Calculated properties

Measurements on FeB (Pnma) find a work function of 3.6 eV. We ran DFT-PBEsol on the (001) surface of β-FeB (Pnma) (9.9 Å film) and found that its vacuum work function is 4.8 eV. When the (100) surface of TiSi (Cmmm) (9.0 Å film) is calculated with DFT (LDA), the vacuum work function is 4.1 eV.